Calculated properties

formula; symmetry; system; theory; remark; result
HgCdSe2; Pmn21, orthorhombic; conduction electrons; HSE06 + spin-orbit coupling; -; "300 K Seebeck coefficient when doped to 1e+18 carriers per cubic centimeter -150 μV/K; 300 K Seebeck coefficient when doped to 1e+19 carriers per cubic centimeter -48 μV/K"
K2NaInAs2; Ibam; electrons; r2SCAN + spin-orbit coupling; -; "300 K Seebeck coefficient when doped to 1e+18 carriers per cubic centimeter -259 μV/K; 300 K Seebeck coefficient when doped to 1e+19 carriers per cubic centimeter -97 μV/K; 300 K Seebeck coefficient when doped to 1e+20 carriers per cubic centimeter -40 μV/K"
Y2ScN3; P-3m1; holes; r2SCAN + spin-orbit coupling; The undoped crystal's own electrons and holes change the coefficient by 10 μV/K or more up to 10¹⁹ per cm³ at 600 K and up to 10¹⁹ at 900 K, and the second set's often at heavier doping and lower temperature too. Those values, of which some even have their sign reversed, hang on the gap, and on giving electrons and holes the same relaxation time. r2SCAN usually makes a gap too narrow. HSE06 gives these bands a gap of 0.98 eV; "300 K Seebeck coefficient when doped to 1e+18 carriers per cubic centimeter 485 μV/K; 300 K Seebeck coefficient when doped to 1e+19 carriers per cubic centimeter 296 μV/K; 300 K Seebeck coefficient when doped to 1e+20 carriers per cubic centimeter 140 μV/K; 300 K Seebeck coefficient when doped to 1e+21 carriers per cubic centimeter 42 μV/K"
Zn4Se3S; R3m, rhombohedral; conduction electrons; HSE06 + spin-orbit coupling; -; "300 K Seebeck coefficient when doped to 1e+18 carriers per cubic centimeter -256 μV/K; 300 K Seebeck coefficient when doped to 1e+19 carriers per cubic centimeter -95 μV/K; 300 K Seebeck coefficient when doped to 1e+20 carriers per cubic centimeter -25 μV/K"
TbSb; Fm-3m, cubic; conduction electrons; r2SCAN + spin-orbit coupling; The undoped crystal's own electrons and holes change the coefficient by 10 μV/K or more up to 10²⁰ per cm³ at 300 K, up to 10²¹ at 600 K and up to 10²¹ at 900 K, and the second set's often at heavier doping and lower temperature too. Those values hang on the overlap, and on giving electrons and holes the same relaxation time. r2SCAN can close a real gap. In the DFT code and without spin-orbit coupling, HSE06 gives these bands no gap; "300 K Seebeck coefficient when doped to 1e+18 carriers per cubic centimeter -7 μV/K; 300 K Seebeck coefficient when doped to 1e+19 carriers per cubic centimeter -7 μV/K; 300 K Seebeck coefficient when doped to 1e+20 carriers per cubic centimeter -7 μV/K; 300 K Seebeck coefficient when doped to 1e+21 carriers per cubic centimeter -10 μV/K"
PtSnSe; Pca21, orthorhombic; conduction electrons; r2SCAN + spin-orbit coupling; The undoped crystal's own electrons and holes change the coefficient by 10 μV/K or more up to 10¹⁸ per cm³ at 600 K and up to 10¹⁹ at 900 K, and the second set's often at heavier doping and lower temperature too. Those values hang on the gap, and on giving electrons and holes the same relaxation time. r2SCAN usually makes a gap too narrow. HSE06 gives these bands a gap of 0.67 eV; "300 K Seebeck coefficient when doped to 1e+18 carriers per cubic centimeter -364 μV/K; 300 K Seebeck coefficient when doped to 1e+19 carriers per cubic centimeter -192 μV/K; 300 K Seebeck coefficient when doped to 1e+20 carriers per cubic centimeter -87 μV/K; 300 K Seebeck coefficient when doped to 1e+21 carriers per cubic centimeter -35 μV/K"
Ag2MgGeS4; I-4, tetragonal; conduction electrons; r2SCAN + spin-orbit coupling; -; "300 K Seebeck coefficient when doped to 1e+18 carriers per cubic centimeter -306 μV/K; 300 K Seebeck coefficient when doped to 1e+19 carriers per cubic centimeter -131 μV/K; 300 K Seebeck coefficient when doped to 1e+20 carriers per cubic centimeter -36 μV/K"
Sr3SnSe4; P4/mmm; holes; HSE06 + spin-orbit coupling; -; "300 K Seebeck coefficient when doped to 1e+18 carriers per cubic centimeter 415 μV/K; 300 K Seebeck coefficient when doped to 1e+19 carriers per cubic centimeter 219 μV/K; 300 K Seebeck coefficient when doped to 1e+20 carriers per cubic centimeter 52 μV/K"
NaNiIO6; P312, trigonal; conduction electrons; HSE06 + spin-orbit coupling; -; "300 K Seebeck coefficient when doped to 1e+18 carriers per cubic centimeter -696 μV/K; 300 K Seebeck coefficient when doped to 1e+19 carriers per cubic centimeter -498 μV/K; 300 K Seebeck coefficient when doped to 1e+20 carriers per cubic centimeter -303 μV/K; 300 K Seebeck coefficient when doped to 1e+21 carriers per cubic centimeter -129 μV/K"
TmVO4; I41/amd; electrons; DFT-HSE06; -; "300 K Seebeck coefficient when doped to 1e+18 carriers per cubic centimeter -510 μV/K; 300 K Seebeck coefficient when doped to 1e+19 carriers per cubic centimeter -314 μV/K; 300 K Seebeck coefficient when doped to 1e+20 carriers per cubic centimeter -136 μV/K; 300 K Seebeck coefficient when doped to 1e+21 carriers per cubic centimeter -36 μV/K"
Ba3Y4O9; R32, rhombohedral; conduction electrons; HSE06 + spin-orbit coupling; -; "300 K Seebeck coefficient when doped to 1e+18 carriers per cubic centimeter -436 μV/K; 300 K Seebeck coefficient when doped to 1e+19 carriers per cubic centimeter -245 μV/K; 300 K Seebeck coefficient when doped to 1e+20 carriers per cubic centimeter -105 μV/K; 300 K Seebeck coefficient when doped to 1e+21 carriers per cubic centimeter -75 μV/K"
BiInO3; Pcca, orthorhombic; conduction electrons; r2SCAN + spin-orbit coupling; -; "300 K Seebeck coefficient when doped to 1e+18 carriers per cubic centimeter -357 μV/K; 300 K Seebeck coefficient when doped to 1e+19 carriers per cubic centimeter -172 μV/K; 300 K Seebeck coefficient when doped to 1e+20 carriers per cubic centimeter -49 μV/K"